Computed values

## α-cristobalite SiO2(101) with 4.9 single silanols per nm², band of the bend of OH bonded to Hf and Si (one mode per cell) at the reacting site after the step O-HfI3* + H2O → O-HfI2(OH)* + HI (earlier: HfI4 binds at O-H and loses I as HI), 1.6 nm² cell
GGA-PBEsol results
remark: not checked against measurements; the product may have lower forms
infrared intensity (per cell, field normal to the surface): 83 km/mol

## diamond-cubic Ge, substitutional P impurity paired with a vacancy (P_Ge–v_Ge), at the measured lattice, charge 0, spin 1/2, about Cs symmetry, nucleus: Ge with 4 Ge at 2.44 to 2.47 Å, 4.18 Å from the atom with the most spin, mean of 2 alike
DD-PBE0 on HSE06 geometries results
remark: probably depends on the cell's size; sensitive to the k-mesh
net spin on the atom (in its Voronoi cell): 0.035 electrons

## gaseous SbCl3(PMe3), name: trichloro(trimethylphosphine)antimony
CCSD(T)//ωB97X-D3(BJ) results
remark: not checked against measurements
vertical ionization energy: 8.77 eV
adiabatic ionization energy (the cation is in loosely held pieces): 7.75 eV
adiabatic electron affinity: 1.45 eV
anion vertical detachment energy: 2.53 eV

## reaction TiCpCl3* → Ti(cyclo[CCHCHCHCH])Cl3* + H* on Al-terminated Al3Ti(110) precovered with 17.1 H per nm², 1.4 nm² cell
r2SCAN+rVV10//rev-vdW-DF2 results
remark: the same calculation in rev-vdW-DF2 missed its lab check on clean surfaces' barriers; the layer rearranges into a higher form than its reference, and a lower one may exist; the surface itself rearranges; the search may have missed a lower arrangement of the layer
activation barrier from the adsorbed reactant: 1.45 eV

## aqueous SiF3-OSiH3 + F⁻ reaction (Si–O cleavage, SiO2 cluster model), 6 further explicit waters, etchant at 1 mol/L, associative path
LC-ωPBE-D3(BJ)/SMD//B3LYP-D4 results
remark: this method missed its lab check; in ωB97M-V/SMD it lies below a neighboring minimum, so is no barrier from that side
Gibbs energy of the third transition state relative to the separated reactants (H transfer, 25 °C): -22.3 kJ/mol
Gibbs energy of the fourth transition state relative to the separated reactants (H transfer, 25 °C): -21.3 kJ/mol

## wurtzite AlN (P63mc), S on N's site next to Zr on Al's site, charge 0, spin 1, about C3v symmetry, nucleus: Al with 4 N at 1.83 to 1.91 Å, 3.2 Å from the atom with the most spin, mean of 6 alike
PBEsol on HSE06 geometries results
net spin on the atom (in its Voronoi cell): 0.025 electrons

## cubic GaP, Pd on the Ga site (Pd_Ga), net spin 2 μB at charge +1 and 3 μB at charge 0
HISS results
remark: the spin is unsure; from an extrapolated curve; such barriers missed their lab check, and real ones can be far lower
classical capture barrier from the configuration-coordinate curves (hole capture at charge 0): 0.00 eV

## monoclinic ZrO2 (P21/c), Si on Zr's site next to Si on Zr's site, charge 0, C1 symmetry, local vibrational mode: the 3rd highest of 3
r²SCAN results
remark: its lab check passed, but had no case like this
isotope shift of the harmonic wavenumber (³⁰Si in place of ²⁸Si at both of the defect's Si): -3.3 cm-1

## clean Cu(100), band of the umbrella of CH3 bonded to Si (3 modes per cell) at the reacting site after the step SiMe3(NMe2) → SiMe3* + NMe2*, 1.0 nm² cell
rev-vdW-DF2 results
remark: such values missed their lab check in r2SCAN+rVV10; the product may have lower forms
harmonic wavenumber (intensity-weighted mean): 1219 cm-1

## amorphous HfO2 surface at a coverage of 6.7 OH per nm², C atom (in C6H18HfN3; bonded to 3 H and N; one of 6 alike) of the adsorbed product of the step O-H* + Hf(NMe2)4 → O-Hf(NMe2)3* + HNMe2, coverage 0.84 per nm²
PBEsol ΔSCF on r2SCAN+rVV10 geometries results
remark: not checked against measurements; one small patch, and a learned potential made the glass; the product may have lower forms
core-level C 1s binding-energy shift (relative to C bonded to 3 H and N in gaseous Hf(NMe2)4, a mean over 8 such atoms): -0.73 eV

## a-InGaZnO (In:Ga:Zn = 2:3:1), In atom (neighbours O at 2.09, 2.14, 2.16, 2.21 and 2.47 Å; H at 1.96 Å; nearest metal Zn at 2.97 Å; 1.96 Å from the defect) at interstitial H (charge -1; as H on metal; nearest metals In at 2.0 Å, In at 2.0 Å, Ga at 2.6 Å, Zn at 3.2 Å and In at 3.3 Å)
r²SCAN results
remark: not checked against measurements; a learned potential made the glass; usually not the lowest form at this charge; without the cell's charged background, about 0.2 eV higher per unit of positive charge; with the core hole its sign may differ
initial-state In 1s binding-energy shift (relative to its element's mean in the defect-free film): -0.03 eV
initial-state In 1s binding-energy shift (relative to the same atom without the defect): -0.22 eV

## hydroxylated β-Ga2O3(010) surface (5.8 terminal OH nm⁻², 5.8 bridging OH nm⁻²), reaction O-GaEt2* + N2O → O-GaEt(OEt)* + N2 (oxidant's insertion; following O-H* + GaEt3 → O-GaEt2* + C2H6; the grafted Ga is bonded to one O and one OH of the surface), 1.37 nm² cell
transition-state theory on rev-vdW-DF2//r2SCAN+rVV10 results
remark: not checked against measurements
log10 of the rate constant of crossing the barrier in s⁻¹ (from the adsorbed state, 300 °C): -3.0
log10 of the rate constant of crossing the barrier in s⁻¹ (from the adsorbed state, 400 °C): -0.6

## ferroelectric SrBi2Ta2O9, Fe on the Ta site (Fe_Ta)
r2SCAN with HSE06 band edges results
remark: less sure for a partly filled d or f shell; the host's gap is unsure; this method missed its lab check
transition level above valence band (-2/-3): 3.43 eV
transition level below conduction band (-2/-3): 0.34 eV

## gaseous LaCl3(py), name: trichloro(pyridine)lanthanum
binary-encounter-Bethe (BEB) theory on Hartree-Fock orbitals with an ωB97M-V threshold results
remark: not checked against measurements
peak total electron-impact ionization cross section: 25.8 Å²
electron energy at the peak of the ionization cross section: 72 eV

## the reaction CH3CH2OH* → CH3CHOH* + H* on Ru(0001) precovered with 1.3 hfac per nm², 1.59 nm² cell, hfac: hexafluoroacetylacetonate
optB88-vdW//rev-vdW-DF2 results
remark: the same calculation in rev-vdW-DF2 missed its lab check on clean surfaces' barriers; any barrier to entering the layer is left out
energy of the transition state relative to the gas-phase reactant: -0.45 eV

## OH-terminated anatase TiO2(001) with 4.7 terminal OH groups per nm², reaction O-Ti(OEt)3* + H2O → O-Ti(OH)(OEt)2* + EtOH (co-reactant's ligand exchange; following O-H* + Ti(OEt)4 → O-Ti(OEt)3* + EtOH; the grafted Ti is bonded to one O and one OH of the surface), 1.28 nm² cell
transition-state theory on RPBE//r2SCAN+rVV10 results
remark: r2SCAN+rVV10 missed its lab check on barriers
log10 of the rate of crossing the barrier in s⁻¹ (from the gas at 1 Torr, per free site, 100 °C): -7.2
log10 of the rate of crossing the barrier in s⁻¹ (from the gas at 1 Torr, per free site, 200 °C): -5.4
log10 of the rate of crossing the barrier in s⁻¹ (from the gas at 1 Torr, per free site, 300 °C): -4.1
log10 of the rate of crossing the barrier in s⁻¹ (from the gas at 1 Torr, per free site, 400 °C): -3.3